Computed values

Within r2SCAN, Nb6RuAl in Pm-3 is found to have a 400–700 nm absorption cross section per volume of a sphere in water in the small-particle limit of 10 μm²/μm³ and a 700–1350 nm absorption cross section per volume of a sphere in water in the small-particle limit of 2.4 μm²/μm³. Within r2SCAN, HfTi₃N₄ in Pm3̄m is found to have a 400–700 nm absorption cross section per volume of a sphere in water in the small-particle limit of 49 μm²/μm³ and a 700–1350 nm absorption cross section per volume of a sphere in water in the small-particle limit of 1.4 μm²/μm³. Within r2SCAN, RhPd₃Sn₄ in Pm is found to have a 400–700 nm absorption cross section per volume of a sphere in water in the small-particle limit of 14 μm²/μm³ and a 700–1350 nm absorption cross section per volume of a sphere in water in the small-particle limit of 5.3 μm²/μm³. Y5IrTe4 in I4/mmm was studied in r²SCAN+rVV10, where its 400–700 nm absorption cross section per volume of a sphere in water in the small-particle limit equals 9.2 μm²/μm³ and its 700–1350 nm absorption cross section per volume of a sphere in water in the small-particle limit equals 14 μm²/μm³. Y₂PtAl in P2₁/m was studied in r2SCAN, where its 400–700 nm absorption cross section per volume of a sphere in water in the small-particle limit equals 28 μm²/μm³ and its 700–1350 nm absorption cross section per volume of a sphere in water in the small-particle limit equals 5.8 μm²/μm³. Within r2SCAN, Ba₂AuZn₇ in P4̄m2 is found to have a 400–700 nm absorption cross section per volume of a sphere in water in the small-particle limit of 23 μm²/μm³ and a 700–1350 nm absorption cross section per volume of a sphere in water in the small-particle limit of 4.4 μm²/μm³. Within r2SCAN, Zn₁₂Bi in I4/mmm is found to have a 400–700 nm absorption cross section per volume of a sphere in water in the small-particle limit of 4.7 μm²/μm³ and a 700–1350 nm absorption cross section per volume of a sphere in water in the small-particle limit of 1.2 μm²/μm³. Within r2SCAN, BaPd₅Ag₇ in Imm2 is found to have a 400–700 nm absorption cross section per volume of a sphere in water in the small-particle limit of 24 μm²/μm³ and a 700–1350 nm absorption cross section per volume of a sphere in water in the small-particle limit of 6.1 μm²/μm³.